Simulation summary

crystal & space group & functional & Fermi-level DOS projected onto Ag 4d orbitals (per eV per Ag atom) & Fermi-level DOS projected onto Au 5d orbitals (per eV per Au atom) \\
\hline
Ag1 Au2 Mg1 & Fm-3m, no. 225 & r2SCAN meta-GGA & 0.045 & 0.049 \\